crystal & space group & case & method & remark & result \\
\hline
trigonal Gd$_{12}$AsO$_{17}$ & No. 157 & - & PBEsol & - & lattice constant a 6.549 Å; lattice constant c 11.89 Å \\
Ta2NbMo2S10 & Cm & sheet, 1 layer & MACE-MPA-0 (machine-learned potential) & doubtful: it includes the strain energy of another functional's geometry & formation energy -0.98 eV per atom \\
tetragonal SrIr$_{2}$Ge$_{2}$ & No. 139 & - & rVV10 & - & density of states within about 0.2 eV of the Fermi level 0.263 states/eV per atom \\
rhombohedral VCo$_{2}$Si$_{3}$ & No. 160 & Mn replacing Co ($\mathrm{Mn_{Co}}$) (next to 5 Si and 3 V), 1 out of 8 & AM05 & - & density of states within about 0.4 eV of the Fermi level 0.640 states/eV per atom \\
cubic MgZrPdIn & No. 216 & - & LDA & - & density of states within about 0.4 eV of the Fermi level 0.424 states/eV per atom \\
monoclinic Ca$_{6}$La$_{3}$AlGa$_{2}$N$_{3}$ & No. 12 & - & SG4 & doubtful: it includes the strain energy of another functional's geometry & energy of mixing from Ca2LaAlN and Ca2LaGaN in the P4/mmm structure 0.387 meV/atom \\
trigonal Mo$_{7}$CrN$_{8}$ & No. 156 & F replacing N ($\mathrm{F_{N}}$) (site 4 of 4), 4.17% F doping & HSE12s & - & density of states within about 0.4 eV of the Fermi level 0.252 states/eV per atom \\
monoclinic Fe$_{3}$Ir$_{8}$ & No. 12 & - & PBEsol & - & longitudinal speed of sound in a polycrystal 5.308 km/s; transverse speed of sound in a polycrystal 3.094 km/s; elastic Debye temperature 431.3 K \\
monoclinic Sc$_{3}$Cu$_{3}$Se$_{4}$S$_{2}$ & No. 8 & - & HSE06 & - & elastic Debye temperature 314.3 K \\
hexagonal TaRh$_{3}$ (0001) surface & No. 194 & 8.8 Å thick layer & PBEsol+DMFT & - & largest lasting moment of a d shell in the paramagnet 0.151 μB; largest instantaneous moment of a d shell 1.273 μB; mass enhancement of the quasiparticles 1.150 \\
tetragonal Rb$_{2}$NbO$_{3}$F & No. 107 & - & GAM & - & hole mass (harmonic mean over directions) 1.766 m_e \\
rhombohedral Mg$_{5}$Ni$_{3}$O$_{8}$ & No. 166 & neutral O vacancy ($\mathrm{V_{O}}$) (next to 3 Mg and 3 Ni), 32-atom cell, chemical potentials of the pure elements & PBEsol & - & formation energy 4.16 eV \\
Pt$_{2}$Al$_{3}$ & - & (11-20) slab, ≈8 Å thick, Al → Ga substitution at the outermost Al sites & PBEsol & - & work function 4.81 eV \\
SrIrSi & P4/nmm & - & r2SCAN & - & volume 24.7 Å³ per atom \\
cubic Ni$_{4}$AgIn & No. 216 & neutral Ag on the In site ($\mathrm{Ag_{In}}$), 24-atom supercell & HSE06 & doubtful & net spin moment of the cell 9.967 μB \\
rhombohedral La$_{2}$Sc$_{3}$ (11-20) surface & No. 166 & 6.8 Å thick layer & r2SCAN & - & surface energy 1.06 J/m² \\